DFT results

CrK2Cl2Br2 (I4/mmm, No. 139) was studied in DFT-r2SCAN, where its average volume per atom equals 28.6 A^3/atom. Co4RhRu (C2/m, No. 12) was studied in DFT-PBEsol, where its net magnetic moment μ equals 1.34 Bohr magnetons per atom. Within rev-vdW-DF2, tetragonal CHN (at 3 GPa) is found to have an average volume per atom of 10.3 A^3/atom. Pt5W (P-62m, No. 189) was studied in EAM (force field), where its minimum optical phonon frequency ω_min at the Γ point (imaginary modes negative) equals 51.78 cm⁻¹. PF4 (P1, No. 1) was studied in r2SCAN+D3(BJ) (remark: doubtful), where its mh* (harmonic average over directions) equals 6.632 m_e. CuRb2Po2 (Ibam, No. 72) (ε_biax = +1.5% in the (001) plane) was studied in DFT-r2SCAN, where its longest Po bond length in the first coordination shell equals 2.716 Å and its strain along the (001) plane normal equals -0.770 %. CdCoRhTi (F-43m, No. 216) was studied in DFT-PBEsol, where its average volume per atom equals 14.2 A^3/atom. delafossite CuInO2 (R-3m) was studied in r2SCAN+D3(BJ)+SOC, where its average electron effective mass equals 0.51 m_e.